First-principles data

Calculations on the (O(C) + O(C)) complex in 4H-SiC (S = 1/2 defect in 4H, Q = +1, occupying two C_h sites, ~C1 symmetry) with PBEsol on HSE06 geometries (remark: this charge is never the stable one) yield a net spin on all the C atoms of 0.26 electrons, a net spin on all the O atoms of 0.08 electrons and a net spin on all the Si atoms of 0.67 electrons.